Calculations on HfWSi (Fmmm) with r2SCAN yield an electron-phonon mass enhancement parameter λ of 0.585 and a conduction-electron mean free path at 300 K of 3.388 nm.

Calculations on InMgScSi (#47) (fixed MgScInAl cell) with PBEsol yield an electron-phonon mass enhancement parameter λ of 0.554 and a conduction-electron mean free path at 300 K of 6.102 nm.

With PBEsol, we obtain for Cu3Pd (#63) (fixed PdZn3 cell) an electron-phonon mass enhancement parameter λ of 0.166 and a conduction-electron mean free path at 300 K of 21.12 nm.

With r2SCAN, we obtain for AgAuLa2 (#38) (remark: doubtful) an electron-phonon mass enhancement parameter λ of 0.433.

With PBEsol, we obtain for AlCuLa (#44) an electron-phonon mass enhancement parameter λ of 0.508 and a conduction-electron mean free path at 300 K of 3.320 nm.

Calculations on AgAu4Sr (#216) with r2SCAN yield an electron-phonon mass enhancement parameter λ of 0.427 and a conduction-electron mean free path at 300 K of 8.640 nm.

Calculations on C4HfTa3 (#47) (fixed Ta3TiC4 cell) with PBEsol yield an electron-phonon mass enhancement parameter λ of 0.583 and a conduction-electron mean free path at 300 K of 6.438 nm.

Calculations on Nb3V (#225) (fixed TiNb3 cell) with r2SCAN (remark: doubtful) yield an electron-phonon mass enhancement parameter λ of 2.094 and a conduction-electron mean free path at 300 K of 1.361 nm.

Calculations on AlMoNi (#74) with r2SCAN yield an electron-phonon mass enhancement parameter λ of 0.345 and a conduction-electron mean free path at 300 K of 5.357 nm.

With PBEsol, we obtain for W an electron-phonon mass enhancement parameter λ of 0.299 and a conduction-electron mean free path at 300 K of 17.28 nm. Measurements on W (Im-3m) find an electron–phonon coupling constant of 0.28 (by McMillan's formula).

Calculations on N3Ta2Zr (#46) with r2SCAN yield an electron-phonon mass enhancement parameter λ of 0.332 and a conduction-electron mean free path at 300 K of 7.645 nm.

With PBEsol, we obtain for Be (#194) (+5.4% [0001]/[11-20] shear strain) an electron-phonon mass enhancement parameter λ of 0.181 and a conduction-electron mean free path at 300 K of 55.22 nm. In the lab, unstrained Be (P63/mmc) shows an electron–phonon coupling constant of 0.23 (by McMillan's formula, from Tc and Debye temperature, mu* = 0.1).